Simulation summary

At the r²SCAN level, W2Rh in I4/mmm, tetragonal shows an ε_2^inter(3 eV) of 23 and an ε_2^inter(5 eV) of 17.
According to r²SCAN, LaGa2Al4 in Cmmm has an ε_2^inter(3 eV) of 18 and an ε_2^inter(5 eV) of 4.8.
At the r2SCAN+rVV10 level, Sr3Ag2Bi3 in Cmcm shows an ε_2^inter(3 eV) of 16 and an ε_2^inter(5 eV) of 5.7.
At the r²SCAN level, La3Au4Al4 in Immm, orthorhombic shows an ε_2^inter(0.5 eV) of 59, an ε_2^inter(0.75 eV) of 44, an ε_2^inter(1 eV) of 36, an ε_2^inter(1.25 eV) of 22, an ε_2^inter(1.5 eV) of 17 and an ε_2^inter(2 eV) of 12.
At the r²SCAN level, LaSc3Fe in Pm-3m, cubic shows an ε_2^inter(3 eV) of 12 and an ε_2^inter(5 eV) of 6.0.
At the r²SCAN level, NiRhCuSn in F-43m shows an ε_2^inter(3 eV) of 8.6 and an ε_2^inter(5 eV) of 6.9.
According to r²SCAN, Zr4MoAl3 in P4/mmm, tetragonal has an ε_2^inter(0.5 eV) of 51, an ε_2^inter(0.75 eV) of 52, an ε_2^inter(1 eV) of 43, an ε_2^inter(1.25 eV) of 36, an ε_2^inter(1.5 eV) of 34 and an ε_2^inter(2 eV) of 26.
According to r²SCAN, TiTaCr in Imma, orthorhombic has an ε_2^inter(3 eV) of 20 and an ε_2^inter(5 eV) of 12.